At the transition-state theory with Eckart tunneling on ωB97M-V//ωB97X-D3(BJ) level, the metathesis reaction MoO2(CH3)Cl + Al(CH3)3 → MoO2(CH3)2 + Al(CH3)2Cl in the gas phase (remark: not checked against measurements; part of the path wasn't followed, so the barrier may be higher; overstated, as the saddle lies below the reactants) shows a log10 of the rate constant in cm³ molecule⁻¹ s⁻¹ (100 °C, high-pressure limit) of -9.7, a log10 of the rate constant in cm³ molecule⁻¹ s⁻¹ (200 °C, high-pressure limit) of -10.5, a log10 of the rate constant in cm³ molecule⁻¹ s⁻¹ (300 °C, high-pressure limit) of -11.3 and a log10 of the rate constant in cm³ molecule⁻¹ s⁻¹ (400 °C, high-pressure limit) of -11.8.
At the transition-state theory with Eckart tunneling on PBE0-D3(BJ)//ωB97X-D3(BJ) level, the gas-phase proton-transfer reaction Hf(OH)2I2 + H2O → Hf(OH)3I + HI (remark: the same calculation in ωB97M-V missed its lab check on rates) shows a log10 of the rate constant in cm³ molecule⁻¹ s⁻¹ (100 °C, high-pressure limit) of -16.7, a log10 of the rate constant in cm³ molecule⁻¹ s⁻¹ (200 °C, high-pressure limit) of -15.9, a log10 of the rate constant in cm³ molecule⁻¹ s⁻¹ (300 °C, high-pressure limit) of -15.4 and a log10 of the rate constant in cm³ molecule⁻¹ s⁻¹ (400 °C, high-pressure limit) of -15.0.
According to transition-state theory with Eckart tunneling on CCSD(T)//ωB97X-D3(BJ), the oxidative addition reaction IrH(CO)3 + CH3OH → IrH2(CH3O)(CO)3 in the gas phase (remark: the same calculation in ωB97M-V missed its lab check on rates; may be far slower at low pressure; its basis overbinds saddles with such heavy atoms, so the barrier is probably too low) has a log10 of the rate constant in cm³ molecule⁻¹ s⁻¹ (100 °C, high-pressure limit) of -31.3, a log10 of the rate constant in cm³ molecule⁻¹ s⁻¹ (200 °C, high-pressure limit) of -27.9, a log10 of the rate constant in cm³ molecule⁻¹ s⁻¹ (300 °C, high-pressure limit) of -25.6 and a log10 of the rate constant in cm³ molecule⁻¹ s⁻¹ (400 °C, high-pressure limit) of -23.9.
According to transition-state theory with Eckart tunneling on PBE0-D3(BJ)//ωB97X-D3(BJ), the gas-phase abstraction GeH4 + O → GeH3 + OH has a log10 of the rate constant in cm³ molecule⁻¹ s⁻¹ (100 °C, high-pressure limit) of -9.4, a log10 of the rate constant in cm³ molecule⁻¹ s⁻¹ (200 °C, high-pressure limit) of -9.5, a log10 of the rate constant in cm³ molecule⁻¹ s⁻¹ (300 °C, high-pressure limit) of -9.6 and a log10 of the rate constant in cm³ molecule⁻¹ s⁻¹ (400 °C, high-pressure limit) of -9.7.
At the transition-state theory with Eckart tunneling on ωB97M-V//ωB97X-D3(BJ) level, the gas-phase proton-transfer reaction SiCl(CH3)3 + CH3CH2OH → SiCl(CH3)2(OCH2CH3) + CH4 (remark: this method missed its lab check on rates) shows a log10 of the rate constant in cm³ molecule⁻¹ s⁻¹ (100 °C, high-pressure limit) of -36.4, a log10 of the rate constant in cm³ molecule⁻¹ s⁻¹ (200 °C, high-pressure limit) of -32.0, a log10 of the rate constant in cm³ molecule⁻¹ s⁻¹ (300 °C, high-pressure limit) of -29.0 and a log10 of the rate constant in cm³ molecule⁻¹ s⁻¹ (400 °C, high-pressure limit) of -26.9.
At the transition-state theory with Eckart tunneling on PW6B95-D3(BJ)//ωB97X-D3(BJ) level, the gas-phase reaction Hf(CH3O)(MeCp)2(CH3) + B(OH)(OSiH3)2 → Hf(OB(OSiH3)2)(CH3O)(MeCp)2 + CH4 (second reactant: a molecular model of boron's hydroxyl; surface modeled: silica) (remark: not checked against measurements; another of the model's groups binds in the highest saddle, which may lie too low) shows a log10 of the rate constant in cm³ molecule⁻¹ s⁻¹ (100 °C, high-pressure limit) of -20.5, a log10 of the rate constant in cm³ molecule⁻¹ s⁻¹ (200 °C, high-pressure limit) of -20.1, a log10 of the rate constant in cm³ molecule⁻¹ s⁻¹ (300 °C, high-pressure limit) of -19.8 and a log10 of the rate constant in cm³ molecule⁻¹ s⁻¹ (400 °C, high-pressure limit) of -19.5.
At the transition-state theory with Eckart tunneling on ωB97M-V//ωB97X-D3(BJ) level, the gas-phase proton-transfer reaction Rh(CH2CHCH2)3 + PH3 → Rh(CH2CHCH2)2(PH2) + CH3CHCH2 (remark: this method missed its lab check on rates) shows a log10 of the rate constant in cm³ molecule⁻¹ s⁻¹ (100 °C, high-pressure limit) of -21.2, a log10 of the rate constant in cm³ molecule⁻¹ s⁻¹ (200 °C, high-pressure limit) of -19.8, a log10 of the rate constant in cm³ molecule⁻¹ s⁻¹ (300 °C, high-pressure limit) of -18.8 and a log10 of the rate constant in cm³ molecule⁻¹ s⁻¹ (400 °C, high-pressure limit) of -18.1.
According to transition-state theory with Eckart tunneling on PBE0-D3(BJ)//ωB97X-D3(BJ), the gas-phase protolysis Ti(CH3)Cl3 + CH3OH → Ti(CH3O)(CH3)Cl2 + HCl (remark: the same calculation in ωB97M-V missed its lab check on rates) has a log10 of the rate constant in cm³ molecule⁻¹ s⁻¹ (100 °C, high-pressure limit) of -16.0, a log10 of the rate constant in cm³ molecule⁻¹ s⁻¹ (200 °C, high-pressure limit) of -15.6, a log10 of the rate constant in cm³ molecule⁻¹ s⁻¹ (300 °C, high-pressure limit) of -15.3 and a log10 of the rate constant in cm³ molecule⁻¹ s⁻¹ (400 °C, high-pressure limit) of -15.1.